Calculated properties

- rhombohedral Li₂TaAsO₆ [#148], on the lattice of Li2TaNbO6: r2SCANh calculated VBM–CBM gap 3.2 eV
- Pb2TiTaO6 [P4/mmm], +1.6% uniaxial strain along [110], other dimensions held: MACE-MPA-0 (machine-learned potential) energy relative to the unstrained structure 2.720 meV per atom, uniaxial stress σ (positive in tension) 4.059 GPa
- tetragonal cesium superoxide: LDA electronic DOS in a window of about ±0.2 eV centered on the Fermi energy 2.024 states/eV per atom, ⟨vF⟩ 1.056 10⁵ m/s
- orthorhombic Mg₂SSe [#31]: PBEsol static relative permittivity 7
- monoclinic WMoS₃Se [#8], +6.75% shear strain between [001] and [010]: GW (G0W0@PBE) calculated minimum direct band gap 2.094 eV
- B2AlAs3 [P3m1]: PBEsol average volume per atom 16 Å3/atom
- monoclinic Ru₂GaP [#4], -3% uniaxial strain along [001], other dimensions held: PBEsol energy relative to the unstrained structure 12.20 meV per atom, uniaxial stress σ (positive in tension) -9.609 GPa
- trigonal Sc₄AlBN₆ [#156]: PBEsol me* 0.38 mₑ
- Heusler MnCo₂Ga [#225]: PBEsol average volume per atom 11 Å3/atom
- cubic VFeP [#216]: AM05 enthalpy of formation -0.8 eV atom⁻¹
- MnPS₃ (manganese phosphorus trisulfide), free-standing 2D crystal, on the lattice of MnPSe3: PBEsol E_vac − EF 5.2 eV
- akimotoite (MgSiO3) [R-3]: PBEsol total energy with respect to the C2/m structure -139.8 meV per atom
- trigonal BaSr₂Ti₃O₉ [#164], +1% biaxial strain in the (0001) plane: MACE-MPA-0 (machine-learned potential) energy relative to the unstrained structure 2.813 meV per atom, average in-plane stress (tensile positive) 3.538 GPa
- rhombohedral HfSiC₂ [#160]: AM05 (remark: doubtful) hole effective mass (harmonic mean over directions) 1.238 mₑ
- trigonal YIn₂N₃ [#164], on the lattice of YSc2N3: PBE elastic tensor component C33 376.3 GPa, elastic tensor component C44 95.71 GPa, ν_VRH 0.286, longitudinal sound velocity vl (polycrystalline) 6.836 km s⁻¹, vt (polycrystal) 3.741 km s⁻¹, Debye temperature (elastic) 534.3 K
- CdI2-type platinum diselenide, -1% biaxial strain in the (0001) plane: optB88-vdW (remark: doubtful: it relaxed to a cell whose proportions differ from the given one's by over 8%) electronic DOS in a window of about ±0.2 eV centered on the Fermi energy 0.124 states/eV per atom, energy relative to the unstrained structure 1.703 meV per atom, average in-plane stress (tensile positive) -1.483 GPa